formula, space group, functional, remark, highest phonon wavenumber at q = 0 (without LO–TO splitting) [cm-1]
Al₃Au₄La, "P4/mmm, no. 123", DFT-PBEsol, without LO-TO splitting, 353
CuTaSi, "P6₃/mmc, no. 194", DFT-PBEsol, without LO-TO splitting, 455
C16H15, P-1, SevenNet-l3i5+D3(BJ) (machine-learned potential), without LO-TO splitting, 3135
InPtTi, "P6₃/mmc, no. 194", PET-MAD-S 1.6 (machine-learned potential), without LO-TO splitting, 241